According to DFT (LDA), Na2CdSiS4 in I-42m has an effective mass of electrons of 0.28 m0.